Computed values

PET-OMat-S (machine-learned potential) predicts that the zirconium titanium nitride ZrTi$_{7}$N$_{4}$ [#38] (ε_[100] = +0.8%, uniaxial) has an atomic volume of 13.0 Å3/atom. HSE03 gives the zirconium tantalum carbide Zr$_{2}$Ta$_{2}$C$_{3}$ [#12] an atomic volume of 13.4 Å3/atom. HSE06+D3(BJ) gives the niobium sulfide NbS$_{2}$ [#194] a calculated VBM–CBM gap of 0.00 eV. As measured, NbS2 (2H, P63/mmc) has a band gap of 0 eV (a metal, no gap). HSE06 predicts that monoclinic Ag$_{2}$CO$_{3}$ (ε_[001] = +1%, uniaxial) has a longest center-to-vertex distance in the Ag coordination polyhedron of 2.464 Å. PBEsol gives intermetallic CrOs$_{3}$Al$_{2}$ [#65] a total magnetic moment per atom of 0.12 μB/atom. r²SCAN gives the zinc oxide ZnO$_{2}$ [#141] (remark: doubtful) a DOS near E$_{F}$ (about ±0.2 eV) of 0.805 states/eV per atom. PBEsol predicts that Hg$_{2}$Cs$_{2}$Br$_{2}$I$_{3}$Cl [#6] (ε_[001] = -1.6%, uniaxial) has an energy relative to the unstrained structure of 0.229 meV atom⁻¹ and a σ (uniaxial, tension positive) of -0.084 GPa. r²SCAN predicts that intermetallic Cr$_{2}$Zn$_{2}$CoNi [#38] has an atomic volume of 11.6 Å3/atom. PBEsol predicts that intermetallic Zn$_{4}$Pd$_{2}$GaAl [#187] has an atomic volume of 15.2 Å3/atom. PET-OMat-S (machine-learned potential) predicts that intermetallic NbFeGa$_{5}$ [#123] has a bulk modulus K of 111 GPa. SevenNet-l3i5 (machine-learned potential) gives intermetallic TiCo$_{5}$Al$_{4}$ [#123] an elastic tensor component C$_{44}$ of 94.03 GPa, an isotropic Poisson ratio (VRH) of 0.316, a longitudinal sound speed in the polycrystalline material of 6.487 km/s, a transverse wave speed c$_{T}$ in a polycrystalline solid of 3.364 km/s and a θ$_{D}$ from the mean sound velocity of 490.4 K. TPSS predicts that the strontium bismuth tantalum oxide Sr$_{2}$BiTaO$_{6}$ [#225] has an electron band mass of 0.57 m0.